Computed values

* wurtzite AlN with 16.7% Mg and 16.7% Si on the cation sublattice, (0001) film, -1% biaxial strain, one Al32Mg8Si8N48 SQS: PBEsol (remark: not checked against measurements) ε⊥(0) relative to c at fixed strain 8.45, ε33^S (static) 9.87
* wurtzite ZnO with 66.7% Mg on the cation sublattice, 0 GPa, Mg32Zn16O48 quasirandom supercell, single configuration: r²SCAN+rVV10 (remark: not checked against measurements) ε⊥(0) relative to c at fixed strain 6.17, ε33^S (static) 7.36
* wurtzite-type GaN doped with beryllium on 8.33% of the cation sites and oxygen on 8.33% of the anion sites, 0 GPa, Ga44Be4N44O4 quasirandom supercell, single configuration: r²SCAN (remark: not checked against measurements) ε⊥(0) relative to c at fixed strain 10.25, ε33^S (static) 11.12
* wurtzite Ga0.75Sc0.25N with 16.7% Y on the cation sublattice, 0 GPa, Ga28Sc12Y8N48 quasirandom supercell, single configuration: PBEsol (remark: not checked against measurements) ε⊥(0) relative to c at fixed strain 12.09, ε33^S (static) 16.47
* Hf-doped wurtzite AlN with Hf on 6.25% of cation sites and charge-compensating vacancies on 2.08% of cation sites, 0 GPa, Al44Hf3N48 quasirandom supercell, single configuration: r²SCAN+rVV10 ε⊥(0) relative to c at fixed strain 8.25, ε33^S (static) 10.02
* wurtzite GaN with 12.5% Li and 25% Si on the cation sublattice, 0 GPa, Ga30Si12Li6N48 quasirandom supercell, single configuration: r²SCAN (remark: not checked against measurements) ε⊥(0) relative to c at fixed strain 9.60, ε33^S (static) 10.56
* wurtzite Al0.75Sc0.25N with 16.7% Ga on the cation sublattice, (0001) film, +3% biaxial strain, one Al28Sc12Ga8N48 SQS: PBEsol (remark: not checked against measurements) ε⊥(0) relative to c at fixed strain 10.49, ε33^S (static) 15.25
* wurtzite AlN with 8.33% Mg and 8.33% Ti on the cation sublattice, (0001) film, +1% biaxial strain, one Al40Mg4Ti4N48 SQS: PBEsol (remark: not checked against measurements) ε⊥(0) relative to c at fixed strain 9.31, ε33^S (static) 12.21
* wurtzite GaN, (0001) film at +3% biaxial strain: LDA (remark: not checked against measurements) ε⊥(0) relative to c at fixed strain 10.75, ε33^S (static) 11.11
* wurtzite GaN with 16.7% Be and 16.7% Ti on the cation sublattice, 0 GPa, Ga32Be8Ti8N48 quasirandom supercell, single configuration: r²SCAN (remark: not checked against measurements) ε⊥(0) relative to c at fixed strain 11.59, ε33^S (static) 13.94
* wurtzite AlN with 16.7% Y on the cation sublattice, (0001) film, +1% biaxial strain, one Al40Y8N48 SQS: r²SCAN+rVV10 (remark: not checked against measurements) ε⊥(0) relative to c at fixed strain 9.30, ε33^S (static) 11.65
* wurtzite AlN with 33.3% Gd on the cation sublattice, (0001) film, -1% biaxial strain, one Al32Gd16N48 SQS: r²SCAN+rVV10 (remark: not checked against measurements) ε⊥(0) relative to c at fixed strain 10.82, ε33^S (static) 13.20